SrCaPdPt (Amm2) | DFT-r2SCAN | interband ε2 (0.5 eV): 40 | interband ε2 (0.75 eV): 32 | interband ε2 (1 eV): 27 | interband ε2 (1.25 eV): 24 | interband ε2 (1.5 eV): 18 | interband ε2 (2 eV): 13
Zr4CuC2 (Cmcm) | DFT-r2SCAN | interband ε2 (3 eV): 11 | interband ε2 (5 eV): 9.6
ScZr2Ga2 (P4/mbm) | DFT-r2SCAN | interband ε2 (0.5 eV): 44 | interband ε2 (0.75 eV): 41 | interband ε2 (1 eV): 42 | interband ε2 (1.25 eV): 33 | interband ε2 (1.5 eV): 23 | interband ε2 (2 eV): 13
Ba4Al3Si5 (P-6m2) | DFT-r2SCAN | interband ε2 (0.5 eV): 14 | interband ε2 (0.75 eV): 16 | interband ε2 (1 eV): 15 | interband ε2 (1.25 eV): 15 | interband ε2 (1.5 eV): 11 | interband ε2 (2 eV): 8.7
Sc4HfCo5 (P4/mmm) | DFT-r2SCAN | interband ε2 (3 eV): 18 | interband ε2 (5 eV): 11
LaMgInBi3 (P21/m) | r²SCAN+rVV10 | interband ε2 (3 eV): 19 | interband ε2 (5 eV): 6.9
Ti2CuBi3 (P-4m2) | DFT-r2SCAN | interband ε2 (3 eV): 23 | interband ε2 (5 eV): 9.1
Li8CdTl3 (Cm) | DFT-r2SCAN | interband ε2 (3 eV): 12 | interband ε2 (5 eV): 3.1
VGa12Al6 (R-3) | DFT-r2SCAN | interband ε2 (0.5 eV): 149 | interband ε2 (0.75 eV): 90 | interband ε2 (1 eV): 70 | interband ε2 (1.25 eV): 66 | interband ε2 (1.5 eV): 58 | interband ε2 (2 eV): 38
BaPtCuGa5 (Imm2) | DFT-r2SCAN | interband ε2 (0.5 eV): 56 | interband ε2 (0.75 eV): 49 | interband ε2 (1 eV): 48 | interband ε2 (1.25 eV): 40 | interband ε2 (1.5 eV): 30 | interband ε2 (2 eV): 24
BaPd2InAl (P4/nmm) | DFT-r2SCAN | interband ε2 (0.5 eV): 74 | interband ε2 (0.75 eV): 43 | interband ε2 (1 eV): 34 | interband ε2 (1.25 eV): 27 | interband ε2 (1.5 eV): 24 | interband ε2 (2 eV): 11
NaYNiH6 (F-43m) | DFT-r2SCAN | interband ε2 (3 eV): 4.6 | interband ε2 (5 eV): 5.6
La2Au2In3 (C2/m) | DFT-r2SCAN | interband ε2 (0.5 eV): 73 | interband ε2 (0.75 eV): 55 | interband ε2 (1 eV): 39 | interband ε2 (1.25 eV): 29 | interband ε2 (1.5 eV): 25 | interband ε2 (2 eV): 19
HfZr9Al2 (P4/mmm) | DFT-r2SCAN | interband ε2 (3 eV): 16 | interband ε2 (5 eV): 7.4
YSc2Zn3 (P4/mmm) | DFT-r2SCAN | interband ε2 (3 eV): 13 | interband ε2 (5 eV): 5.9
Mn2BiTe (P-6m2) | DFT-r2SCAN | interband ε2 (3 eV): 17 | interband ε2 (5 eV): 6.1
Y2Cu6Ga (P-3m1) | DFT-r2SCAN | interband ε2 (3 eV): 7.6 | interband ε2 (5 eV): 5.9
CaZrP (P4/nmm) | DFT-r2SCAN | interband ε2 (0.5 eV): 0.49 | interband ε2 (0.75 eV): 7.3 | interband ε2 (1 eV): 12 | interband ε2 (1.25 eV): 14 | interband ε2 (1.5 eV): 14 | interband ε2 (2 eV): 9.2
Ta4W3Mo4 (C2/m) | DFT-r2SCAN | interband ε2 (0.5 eV): 76 | interband ε2 (0.75 eV): 56 | interband ε2 (1 eV): 45 | interband ε2 (1.25 eV): 38 | interband ε2 (1.5 eV): 32 | interband ε2 (2 eV): 24
Ca3Rh2P3 (Cmcm) | DFT-r2SCAN | interband ε2 (3 eV): 7.7 | interband ε2 (5 eV): 7.1
Mg4GaSn (C2/m) | DFT-r2SCAN | interband ε2 (0.5 eV): 111 | interband ε2 (0.75 eV): 53 | interband ε2 (1 eV): 33 | interband ε2 (1.25 eV): 37 | interband ε2 (1.5 eV): 29 | interband ε2 (2 eV): 34
Zr3Pt12Al (P4/mmm) | DFT-r2SCAN | interband ε2 (3 eV): 25 | interband ε2 (5 eV): 8.9
LaCo2Zn (R3m) | DFT-r2SCAN | interband ε2 (0.5 eV): 38 | interband ε2 (0.75 eV): 34 | interband ε2 (1 eV): 34 | interband ε2 (1.25 eV): 28 | interband ε2 (1.5 eV): 25 | interband ε2 (2 eV): 21
Y2RuGa6 (P-3m1) | DFT-r2SCAN | interband ε2 (3 eV): 21 | interband ε2 (5 eV): 10